Computed values

MnCo4Ru (Amm2) by r²SCAN (remark: doubtful: it includes the strain energy of another functional's geometry) → mixing energy relative to MnRu5 and MnCo5 in the Amm2 structure 128.1 meV/atom